DFT (PBEsol) predicts that Ge substituting for N (5-fold site) in Rb2N3I (P4/mbm) (1 in 12) has a total spin moment per cell of 1 μ_B and a maximum spin magnetic moment on a single atom of 0.131 μ_B.
HSE06 hybrid DFT gives the (11-20) surface of rubidium scandium sulfide (RbScS2) (R-3m, No. 166) (d_slab = 9.5 Å) a computed direct gap E_g,dir of 2.751 eV.
DFT (PBEsol) predicts that the (101) surface of Sc-Pd-Ni compound Sc3PdNi2 (P4/mmm, No. 123) (d_slab = 12.0 Å) has a D(E) averaged from about 0.2 eV below to about 0.2 eV above E_F of 0.741 states/eV per atom.
GAM predicts that the (100) surface of Au-Ga-Sn compound Au3GaSn (P21/m, No. 11) (d_slab = 10.9 Å) has a D(E) averaged from about 0.2 eV below to about 0.2 eV above E_F of 0.324 states/eV per atom.
HSE06 hybrid DFT predicts that V12Al3Sn (Fm-3) has a D(E) averaged from about 0.4 eV below to about 0.4 eV above E_F of 0.892 states/eV per atom and a max. Γ phonon freq. (computed cell) of 405.6 cm⁻¹.
DFT (PBEsol) predicts that Zr2NbAu (P4/mmm) has a B_0 of 140 GPa.
PET-OMat-S (machine-learned potential) gives the (100) surface of EuCuOSe (P4/nmm, No. 129) (d_slab = 7.8 Å) a surface energy of 0.58 J m⁻².
r2SCAN+D3(BJ) gives PdNb2S6 (C2/m) a D(E) averaged from about 0.4 eV below to about 0.4 eV above E_F of 0.135 states/eV per atom.